Simulation summary

MoS2(0001) [R3m]/Sr2NI(0001) [R-3m] interface by r²SCAN+rVV10 → work of separation (WoS) 0.18 J m-2, shortest nearest-neighbor distance across the interface 3.74 Å, interfacial dipole 0.17 eV
Pmmn Ag3Sn(100) on I41/a AgTcO4(101) by r²SCAN+rVV10 → shortest nearest-neighbor distance across the interface 2.34 Å, interfacial dipole -0.58 eV
Fm-3m CaF2(110) on I4mm BaSrTi2O6(100) [perovskite (110)] by r²SCAN+rVV10 with HSE06 band edges → barrier height for holes going from the film to the substrate -3.61 eV, barrier height for electrons going from the substrate to the film 2.57 eV
Sr2TiO4(001) [I4/mmm] deposited on InGaP2(100) [P-4m2] [zincblende (110)] by r²SCAN+rVV10 with HSE06 band edges → barrier height for holes going from the film to the substrate -1.88 eV, barrier height for electrons going from the substrate to the film -0.13 eV
Au2Se3O10 (2L) by r²SCAN+rVV10 (remark: this method failed a lab check: normal stiffness) → perpendicular interlayer spring constant per unit area (k⊥) 92.9 GPa/nm
TiZn3 on AlGaN2(0001) by r²SCAN → energy per unit interface area 0.02 J m-2
interface of InAlSb (25% In) with InGaSb (37.5% In) on In0.25Al0.75Sb(110) by HSE06+SOC → barrier height for electrons going from the first layer to the second layer -0.791 eV, barrier height for holes going from the first layer to the second layer -0.352 eV, calculated band gap Eg of the first layer 1.415 eV, calculated band gap Eg of the second layer 0.271 eV
interface of BaTiO3 with PbSn0.25Ti0.75O3 on PbSn0.25Ti0.75O3(001) by a dielectric-dependent hybrid+SOC → barrier height for holes going from the first layer to the second layer -0.616 eV, calculated band gap Eg of the first layer 3.199 eV, calculated band gap Eg of the second layer 2.601 eV
crystalline Ag3Ta on amorphous ZrO2 with 7 O/nm² between them by r²SCAN (remark: a learned potential made the glass; this method failed its lab check) → effective work function (EWF) 4.754 eV
Pnma YF3(111) on Im-3m Ta(110) by r²SCAN+rVV10 (remark: an idealized interface; this method failed its lab check) → frozen-ion A/C of the interface -0.4 m²/F, extra SiO₂-equivalent thickness with electronic screening only -0.1 Å
amorphous Si1O0.44N1.04 on InAlAs2 by r²SCAN (remark: a learned potential made the glass; this method failed its lab check) → density ρ of the insulating film 2.609 g/cm³, insulator ε∞ 3.225
Gd2BiO2(001) [I4/mmm]/KNdS2(10-14) [R-3m] interface by r²SCAN+rVV10 → shortest nearest-neighbor distance across the interface 2.91 Å, interfacial dipole 1.49 eV